- Ti4PdAl5 in P4/mmm: r²SCAN shear modulus G 72.6 GPa, Young's modulus E 182 GPa, Poisson's coefficient ν 0.25, mass per unit volume 4.57 g/cm3, B 123 GPa, elastic anisotropy index Aᵁ 1.2
- orthorhombic TiLaO3: r²SCAN+U shear modulus G 65.5 GPa, Young's modulus E 174 GPa, Poisson's coefficient ν 0.33, mass per unit volume 6.18 g/cm3, B 165 GPa, elastic anisotropy index Aᵁ 0.56
- La2Ir3PdGe4 in P-4m2: r²SCAN shear modulus G 35.0 GPa, Young's modulus E 97.3 GPa, Poisson's coefficient ν 0.39, mass per unit volume 11 g/cm3, B 148 GPa, elastic anisotropy index Aᵁ 3.4
- intermetallic CaY3Al8 in R3m, rhombohedral: r²SCAN shear modulus G 60.2 GPa, Young's modulus E 144 GPa, Poisson's coefficient ν 0.20, mass per unit volume 3.55 g/cm3, B 78.7 GPa, elastic anisotropy index Aᵁ 0.05